Simulation summary

We ran transition-state theory on optB88-vdW//r²SCAN+rVV10 on the reaction O-H* + MoO2Cl2 → O-MoO2Cl* + HCl at a full inhibitor layer of benzenethiol (bound by PhSH + OH* → C6H5S* + H2O; 2.7 per nm²), less one molecule per cell, on amorphous Al2O3 with 7.2 OH per nm² (1.11 nm² cell, gas at 10 Pa) (remark: not checked against measurements; one patch of a glass that a learned potential made; the slab has a lower form; with estimated vibrations) and found that its common logarithm of the forward reaction rate coefficient (per second, from the adsorbed state) at 400 °C is 2.4.

When the reaction MoO2Br2 → MoO2Br2* (in which the surface's Si-N bond parts) at a full inhibitor layer of acetylacetone (enol) (bound by Hacac + NH2* → C5H7O2* + NH3; 3.4 per nm²), less one molecule per cell, on a-Si3N4 with an areal density of 4.3 per nm² for NH2 and 4.3 per nm² for NH (lateral cell area 1.16 nm², under 10 Pa of gas) is calculated with transition-state theory on rev-vdW-DF2//r²SCAN+rVV10 (remark: not checked against measurements; an unconfirmed saddle; its edge-sharing tetrahedra may be unusually reactive; one patch of a glass that a learned potential made; the slab has a lower form; with estimated vibrations), the common logarithm of the forward reaction rate coefficient (per second, from the adsorbed state) at 400 °C is -1.7.

We ran transition-state theory on rev-vdW-DF2//r²SCAN+rVV10 on the reaction [C4H7O2]* + Hf(NMe2)4 → NMe2* + [C4H7O2]Hf(NMe2)3* (Hf(NMe2)4 = tetrakis(dimethylamido)hafnium) at a full inhibitor layer of butanoic acid (bound by nPrCOOH → C4H7O2* + ½ H2; 6.3 per nm²), less one molecule per cell, on clean (0001) surface of ruthenium (lateral cell area 1.57 nm², under 10 Pa of gas) (remark: not checked against measurements; from a constrained structure, not a true saddle; with estimated vibrations) and found that its common logarithm of the forward reaction rate coefficient (per second, from the adsorbed state) at 250 °C is -50.6.

We ran transition-state theory on HSE06-D3(BJ)//r²SCAN+rVV10 on the reaction O-[C3H9Si]* + Hf(MeCp)2Me2 → O-Hf(MeCp)2Me* + [C3H9Si]Me (Hf(MeCp)2Me2 = dimethylbis(methylcyclopentadienyl)hafnium) at a full inhibitor layer of (dimethylamino)trimethylsilane (bound by SiMe3(NMe2) + H* → SiC3H9* + C2H7N; 2.5 per nm²) on amorphous HfO2 with 6.7 OH/nm² (lateral cell area 1.19 nm², under 10 Pa of gas) (remark: not checked against measurements; from a constrained structure, not a true saddle; one patch of a glass that a learned potential made; with estimated vibrations) and found that its common logarithm of the forward reaction rate coefficient (per second, from the adsorbed state) at 250 °C is -25.5.

We ran transition-state theory on rev-vdW-DF2//r²SCAN+rVV10 on the reaction [C6H5N]H* + Hf(NMe2)4 → [C6H5N]Hf(NMe2)3* + HNMe2 (Hf(NMe2)4 = tetrakis(dimethylamido)hafnium) at a full inhibitor layer of aniline (bound by aniline + OH* → C6H6N* + H2O; 3.9 per nm²), less one molecule per cell, on amorphous Ta2O5 with 4.7 OH/nm² (lateral cell area 1.27 nm², under 10 Pa of gas) (remark: not checked against measurements; from a constrained structure, not a true saddle; one patch of a glass that a learned potential made; the slab has a lower form; the true top may be higher; with estimated vibrations) and found that its common logarithm of the forward reaction rate coefficient (per second, from the adsorbed state) at 250 °C is 0.1.

We ran transition-state theory on ωB97M-V//r²SCAN+rVV10 on the reaction RuCpEt(CO)2 → Ru(C5H5)Et(CO)* + CO (RuCpEt(CO)2 = dicarbonyl(cyclopentadienyl)(ethyl)ruthenium) at a full inhibitor layer of (dimethylamino)trimethylsilane (bound by SiMe3(NMe2) + H* → SiC3H9* + C2H7N; 2.8 per nm²), less one molecule per cell, on amorphous SiO2 with 4.1 OH per nm² (1.45 nm² cell, gas at 10 Pa) (remark: not checked against measurements; one patch of a glass that a learned potential made; the slab has a lower form; with estimated vibrations) and found that its common logarithm of the forward reaction rate coefficient (per second, from the adsorbed state) at 250 °C is -7.2.

We ran transition-state theory on rev-vdW-DF2//r²SCAN+rVV10 on the reaction O-H* + Mo(NtBu)2(NMe2)2 → O-Mo(NtBu)(NHtBu)(NMe2)2* (Mo(NtBu)2(NMe2)2 = bis(tert-butylimido)bis(dimethylamido)molybdenum) on hydroxylated (-111) surface of monoclinic ZrO2, with 4.5 bridging OH groups per nm² (lateral cell area 1.33 nm², under 10 Pa of gas) (remark: this method missed its lab check on sticking probabilities; includes a rearrangement of the surface) and found that its common logarithm of the forward reaction rate coefficient (per second, from the adsorbed state) at 250 °C is 9.9.

We ran transition-state theory on optB88-vdW//r²SCAN+rVV10 on the reaction CF3C2H4SH → C3H4F3S* + H* (by C-H scission) on clean (110) surface of tungsten (lateral cell area 1.13 nm², under 10 Pa of gas) (remark: r2SCAN+rVV10 missed its lab check on sticking probabilities; with estimated vibrations) and found that its common logarithm of the forward reaction rate coefficient (per second, from the adsorbed state) at 250 °C is 6.2.

When the reaction Hf(NMe2)4 → Hf(NMe2)3* + NMe2* (Hf(NMe2)4 = tetrakis(dimethylamido)hafnium) at a full inhibitor layer of 3-hexyne (bound by hexyne → C6H9* + ½ H2; 3.3 per nm²) on clean (110) surface of molybdenum (lateral cell area 1.54 nm², under 10 Pa of gas) is calculated with transition-state theory on optB88-vdW//r²SCAN+rVV10 (remark: not checked against measurements; a structure isn't fully relaxed; from a constrained structure, not a true saddle; with estimated vibrations), the common logarithm of the forward reaction rate coefficient (per second, from the adsorbed state) at 250 °C is -23.6.

When the reaction MoF6 → MoF5* + F* on amorphous TiO2 with 4.1 OH/nm² (lateral cell area 1.46 nm², under 10 Pa of gas) is calculated with transition-state theory on rev-vdW-DF2//r²SCAN+rVV10 (remark: this method missed its lab check on sticking probabilities; a lower path may exist; one patch of a glass that a learned potential made), the common logarithm of the forward reaction rate coefficient (per second, from the adsorbed state) at 250 °C is 10.0.